At the PET-OMAD-S (machine-learned potential) level, HfZrCO (P4/mmm) shows an elastic constant C44 of 80.35 GPa, a Poisson's ratio (Hill average) of 0.276, a longitudinal speed of sound in a polycrystal of 5.979 km/s, a transverse speed of sound in a polycrystal of 3.324 km/s and an elastic Debye temperature of 481.3 K.